Computed values

We ran r²SCAN on AuSrLiS<sub>2</sub> (P2/c) and found that its effective electron mass at 17° to the [101] direction is 0.33 m_e, its electron effective mass along b is 0.39 m_e and its effective electron mass at 13° to the [10−1] direction is 1.6 m_e.
When Ag<sub>5</sub>Br<sub>4</sub>F (R3m) is calculated with r²SCAN+rVV10, the electron mass m* in the basal (ab) plane is 0.35 m_e and the electron effective mass along the c axis is 0.26 m_e.
We ran r²SCAN on titanite-type NaTiO<sub>5</sub>P and found that its electron effective mass along b is 3.4 m_e, its effective electron mass at 7° to the [10−1] direction is 4.2 m_e and its effective electron mass at 12° to the [101] direction is 8.0 m_e.
We ran r²SCAN+rVV10 on PuI<sub>3</sub> (Cmcm) and found that its m<sub>e</sub>* along a is 5.1 m_e and its electron effective mass along the c axis is 8.9 m_e.
We ran r²SCAN+rVV10 on Mg<sub>2</sub>BaSe<sub>3</sub> (Immm) and found that its m<sub>e</sub>* along a is 0.36 m_e, its electron effective mass along the c axis is 0.42 m_e and its electron effective mass along b is 0.59 m_e.
We ran r²SCAN+rVV10 on PdRbHBr<sub>6</sub> (P-1) and found that its electron mass 8° off the c-axis is 0.34 m_e, its electron effective mass at 17° from the normal to the bc plane is 1.5 m_e and its effective electron mass at 16° to the [1−10] direction is 4.3 m_e.
When RbCeSeS (R3m) is calculated with r²SCAN+rVV10, the electron mass m* in the basal (ab) plane is 11 m_e and the electron effective mass along the c axis is 15 m_e.
We ran r²SCAN+rVV10 on LiCl·2H<sub>2</sub>O (P2<sub>1</sub>/c) and found that its electron effective mass along b is 0.49 m_e, its effective electron mass at 5° to the [101] direction is 0.50 m_e and its effective electron mass at 4° to the [10−1] direction is 0.55 m_e.